Formula & Space group & System & Theory & Remark & Energy of formation [eV per atom] & experiment \\
\hline
NbN & Fm-3m & - & PBE+SOC & doubtful: it includes the strain energy of another functional's geometry & -0.98 & NbN (phase not stated): formation enthalpy = -236.4 kJ/mol (298.15 K) \\
CuOSSc & R3m, no. 160 & - & PBEsol & - & -1.78 & - \\
ordered W$_{0.5}$Mo$_{0.5}$S$_2$ & P2/m, no. 10 & - & PET-MAD-S 1.6 (machine-learned potential) & doubtful: it includes the strain energy of another functional's geometry & -0.67 & - \\
CdMgO$_3$Zn & P2$_1$, no. 4 & - & PBEsol & doubtful: it relaxed to a cell whose proportions differ from the given one's by over 8% & -1.73 & - \\
Al$_2$BaO$_6$Sn & I$\bar{4}$2m, no. 121 & - & SevenNet-0 (machine-learned potential) & - & -2.35 & - \\
quartz-type gallium phosphate & - & - & LDA & doubtful: it includes the strain energy of another functional's geometry & -2.31 & formation enthalpy = -1413 kJ/mol (trigonal) \\
AlAuGa & F$\bar{4}$3m, no. 216 & - & PBE & - & -0.33 & - \\
ordered PbS$_{0.5}$Se$_{0.5}$ & P4/nmm, no. 129 & starting from the P4/nmm structure & PBEsol & doubtful: it includes the strain energy of another functional's geometry & -0.57 & - \\
O$_6$Pb$_2$SnZr & P4/mmm, no. 123 & - & SCAN & doubtful: it includes the strain energy of another functional's geometry & -2.12 & - \\
WMoAl10 & P312 & - & PBE & - & -0.20 & - \\
Pd4Au3Ag2Sn3 & P-3m1 & - & PET-OMat-S (machine-learned potential) & - & -0.26 & - \\
ordered Mg$_{0.25}$Zn$_{0.75}$O & R3m, no. 160 & - & revTPSS & doubtful: it includes the strain energy of another functional's geometry & -1.68 & - \\
ordered MoS$_{0.75}$Te$_{1.25}$ & Pm, no. 6 & - & r2SCAN+D3(BJ) & - & -0.47 & - \\
NiPtSi & F$\bar{4}$3m, no. 216 & - & MACE-MPA-0 (machine-learned potential) & - & -0.19 & - \\
Ag$_3$Br$_2$I & I4/mmm, no. 139 & - & PBEsol & - & -0.35 & - \\
CGeSi$_2$ & R3m, no. 160 & - & r²SCAN & - & 0.34 & - \\